Computed values

reaction Mo(PhEt)2* → Mo(cyclo[C(CHCH3)CHCHCHCHCH])(PhEt)* + H* on Mo(321) precovered with 7.8 H per nm², 1.67 nm² cell, PhEt: ethylbenzene; rev-vdW-DF2 (remark: this method missed its lab check on clean surfaces' barriers; any barrier to entering the layer is left out); transition-state energy referenced to the vapour-phase reactant: -4.43 eV
*RuCl4 → *RuCl3 + *Cl on C2H5*-precovered Ru(0001), 4.9 C2H5* nm⁻², cell cross-section 1.02 nm^2; r2SCAN+rVV10//rev-vdW-DF2 (remark: the same calculation in rev-vdW-DF2 missed its lab check on clean surfaces' barriers; the layer has a lower arrangement that the search missed; the barrier may be too high, as the path starts above the reactants' lowest state; the layer rearranges into a higher form than its reference, and a lower one may exist; the search may have missed a lower arrangement of the layer; any barrier to entering the layer is left out; may be bound too weakly, as this method favours another spin); transition-state energy referenced to the vapour-phase reactant: -3.67 eV